additional Sc atom in porous low-k organosilicate (SiCOH) containing two CH3 groups for every three Si, in the 0 charge state, mean over the most stable site of each cell by r2SCAN (remark: this method missed its lab check; the glass is a bond-switching model) => distance from Sc to its nearest atom 1.92 Å
pristine W(110), surface W atom (bonded to 10 W, and to O and C of the adsorbate; 0.1 Å above the adsorbate-free surface's top heavy atom; one of 3 alike) beside intact adsorbed W(CO)6, θ = 0.88 nm⁻² by RPBE ΔSCF on r2SCAN+rVV10 geometries (remark: its lab check passed, but had no case like this; partly dissociated, with a bond stretched by over 18%; at best metastable, as a reacted form is lower) => core-level W 4f7/2 binding energy (from the Fermi level, calibrated to one measured line) 31.49 eV, core-level W 4f7/2 binding-energy shift (relative to the substrate's own line) 0.10 eV
(101) face of alpha-cristobalite SiO2 with 2.4 O-bound trimethylsilyl groups and 2.4 OH groups per square nanometre, N atom (in a molecule with no bond to the surface; bonded to H, C and N; donating an H bond to O) of intact adsorbed 1,2,4-triazole, θ = 0.61 nm⁻² by r2SCAN ΔSCF on r2SCAN+rVV10 geometries (remark: its lab check passed, but had no case like this; one of several forms of this termination) => core-level N 1s binding energy (from the vacuum level of the adsorbate-free surface, calibrated to one measured line) 406.25 eV
bare AlN (10-10) substrate, surface N atom (bonded to 3 Al, and to B of the adsorbate; 0.1 Å below the adsorbate-free surface's top heavy atom) beside intact adsorbed BF3, θ = 1.08 nm⁻² by r2SCAN+rVV10 (remark: at best metastable, as a reacted form is lower; a bond of the surface opens) => shortest bond length N-Al 1.90 Å, longest bond length N-Al 1.92 Å, bond length N-B (to the adsorbate) 1.56 Å
IrSi (Pnma), I migration by the interstitial mechanism, at rest I takes a site of Si and pushes that atom out by RPBE on rescaled r2SCAN geometries (remark: not checked against measurements; the lowest interstitial has a host atom off its site, which may take a high barrier to reach; the small cell strains the interstitial, raising its energy; the small cell strains the saddle, raising its energy; a lower path may have been missed; reaching this path from the most stable site may cost more) => migration barrier for diffusion within the (100) plane (without zero-point energy) 2.52 eV, migration barrier for diffusion within the (100) plane (with zero-point energy from r2SCAN) 2.51 eV
RuSi (Pm-3m), interstitial vanadium diffusion by r2SCAN => magnetic moment of V (in the lowest state) 1.66 μB, relaxation volume (in the lowest state) 26.2 Å³, shortest V-Si distance (in the lowest state) 2.59 Å, shortest V-Ru distance (in the lowest state) 2.61 Å
reaction SiH(SiH3)2-SiH3 + F⁻ (Si-Si cleavage, aqueous, Si cluster model), no further explicit waters, etchant at 1 mol/L, associative path by DLPNO-CCSD(T)/CBS//B3LYP-D4 plus ωB97M-V/SMD solvation (remark: this method missed its lab check; rough, as its top isn't a saddle; with so few waters the barrier may be far off) => Gibbs energy barrier at 25 °C (largest rise from the reactants or any minimum reached first) 61.8 kJ/mol, log10 of the Eyring rate per bond in s⁻¹ (25 °C, 1 mol/L of etchant) 2.0
gas-phase dissociative ionization e⁻ + SeMe(NHtBu) → SeMe + NHtBu⁺ (rearranged) + 2 e⁻ by ωB97M-V//ωB97X-D3(BJ) (remark: not checked against measurements) => thermochemical threshold energy at 0 K 7.17 eV
tetragonal BaO3Ti, substitutional Ag impurity at the Ti site by r2SCAN (remark: the perfect host is probably unstable at 0 K; the spin is unsure) => unpaired electrons (charge +1) 0.0, unpaired electrons (charge 0) 1, unpaired electrons (charge -2) 1, unpaired electrons (charge -3) 0.0, local moment on the Ag atom (charge 0, in its PAW sphere) 0.28 μB, local moment on the Ag atom (charge -2, in its PAW sphere) 0.47 μB
indium zinc oxide (amorphous, 2 In per 1 Zn), In atom (bonded to 6 O at 2.01 to 2.58 Å), non-defective cell, melt-quench realization 8 by HSE06 on r2SCAN geometries (remark: such values missed their lab check, which had only other elements; a learned potential made the glass; the sign means little, as η is near 1) => quadrupole coupling C_Q of ¹¹⁵In -360 MHz
In dangling bond (backed by two As and two O) with Si in place of the In near the interface of Al2O3 on In-terminated InAs(001), 1.0 Å into the InAs from interface 1, its upper cation-terminated (001) face against Al2O3 by HSE06 (remark: one site in one model; this method missed its lab check) => isotropic Si-29 hyperfine coupling of the atom with the most spin (charge state +1) -688.7 MHz
vacant S site near the amorphous Al2O3/monolayer MoS2 interface, 1.5 Å into the monolayer MoS2 from interface 2, total charge +1, reaction: H in the S vacancy → the vacancy + H on a nearby anion by r2SCAN+rVV10 (remark: one path at one site in one model; only H's modes are counted; not checked against measurements) => zero-point correction to the forward barrier (with hydrogen) 0.014 eV, zero-point correction to the forward barrier (with deuterium) 0.010 eV, zero-point correction to the reverse barrier (with hydrogen) -0.133 eV, zero-point correction to the reverse barrier (with deuterium) -0.094 eV, zero-point correction to the reaction energy (with hydrogen) 0.147 eV, zero-point correction to the reaction energy (with deuterium) 0.104 eV
Ti_2 on Si(100)-(2×1) fully terminated by H at one H per dimer atom, lowest-energy structure found, surface reactions included by rev-vdW-DF2 (remark: the same calculation in r2SCAN+rVV10 missed its lab check; an atom lies within the surface; it reacts with the surface, and a lower structure may well be missing) => binding energy per atom against isolated adatoms (positive if bound) 0.41 eV
Si2H6* → 2 SiH3* at the Co/Si-terminated CoSi(100) surface covered beforehand by 3.4 CO per square nanometre, slab cell with a surface area of 1.17 nm² by rev-vdW-DF2 (remark: this method missed its lab check on clean surfaces' barriers; it may split as it lands) => activation barrier from the adsorbed reactant 0.53 eV
Ag at the coincidence interface of Cu(111) with two sheets of 2H-MoS2, substituting on the most compressed Cu site, one solute atom per 1.04 nm², matched at 19:12 surface cells, rotated by 6.6°, MoS2 strained by -0.2% and -0.2% by r2SCAN+rVV10 (remark: not checked against measurements; an idealized interface, with no sites tried inside the MoS2) => segregation energy from a substitutional site in bulk Cu (negative if bound) 0.09 eV
BiSbTe3 (P2/m), interstitial Al, atomically ordered alloy by r2SCAN+rVV10 with HSE06 band edges (remark: an unsure finite-size correction; a lower state may be missing; spin-orbit coupling matters here, and is left out; this method missed its lab check) => transition level above valence band (+3/+1) 0.32 eV, transition level below conduction band (+3/+1) 0.28 eV
HfO4Zr (Cmmm), interstitial Au by r2SCAN => distance from the Au atom to its nearest neighbour, O (charge +5) 1.98 Å, distance from the Au atom to its nearest neighbour, O (charge -1) 2.37 Å
zincblende BN, substitutional H impurity at the N site, 1×10²⁰ cm⁻³ neutral defects, H displaced from the lattice site after relaxation by PBEsol (partly with r2SCAN force constants) + T-matrix and Boltzmann transport (remark: the same calculation in r2SCAN missed its lab check; from a small supercell, whose images affect the defect strongly; rough, as a distortion around the defect is nearly unstable) => reduction of the lattice thermal conductivity at 300 K 69 %, added thermal resistivity at 300 K 2.5 m K/kW
the reaction Hf(NH2)Br2* → HfBr2* + NH2* on Hf/N-terminated HfN(100) by r2SCAN+rVV10//rev-vdW-DF2 (remark: the same calculation in rev-vdW-DF2 missed its lab check) => activation barrier from the adsorbed reactant 1.10 eV
antipolar Pbca phase of HfO2 with Si and Ti substituted on 6.25% and 6.25% of the cation sites, respectively, 0 GPa, Hf28Si2Ti2O64 quasirandom supercell, single configuration by r2SCAN+rVV10 (remark: not checked against measurements) => shortest edge of the pseudocubic cell 4.948 Å, middle edge of the pseudocubic cell 5.036 Å, longest edge of the pseudocubic cell 5.168 Å
H loss from Ta(CH3)3Cl2* to give Ta(CH2)(CH3)2Cl2* and H* on the Si-terminated (10-12) facet of TaSi2 already carrying 6.5 I adatoms per nm², slab cell with a surface area of 1.53 nm² by r2SCAN+rVV10//rev-vdW-DF2 (remark: the same calculation in rev-vdW-DF2 missed its lab check on clean surfaces' barriers; the surface itself rearranges; the layer rearranges into a higher form than its reference, and a lower one may exist; the search may have missed a lower arrangement of the layer) => energy of the transition state relative to the gas-phase reactant 1.89 eV
amorphous mixed oxide of indium, gallium and zinc in the atomic proportions 2:1:3, Zn atom (bonded to 4 O; 3.68 Å from the defect) at an O vacancy (charge +2; the missing O was bonded to 2 Ga and 2 Zn; nearest metals Ga at 2.1 Å, Zn at 2.2 Å, Zn at 2.4 Å, Ga at 2.4 Å and Zn at 3.2 Å) by r2SCAN (remark: such values missed their lab check; a learned potential made the glass) => quadrupole coupling C_Q of ⁶⁷Zn 16.3 MHz, field-gradient asymmetry η 0.35
[CrBr(H2O)5]2+ in water, octahedral, S = 3/2 by ωB97M-V/SMD//B3LYP-D4 with no outer waters => HOMO energy -10.082 eV, LUMO energy (may be a diffuse state) -0.889 eV, continuum solvation energy -975.9 kJ/mol, dipole moment (about the center of mass) 15.61 D
Br-Ge(100) surface (2×1, 1 Br on each dimer atom), etch step (*Ge)2(*GeBr)GeBr + Br2(g) → (*Ge)(*GeBr)GeBr2 + *GeBr (Br2 breaking the Ge-Ge back bond), A_cell = 1.28 nm² by HSE06-D3(BJ)//r2SCAN+rVV10 (remark: not checked against measurements) => adsorption energy before reaction (negative if bound) -0.27 eV, reaction energy (from the separated reactants to the product) -0.54 eV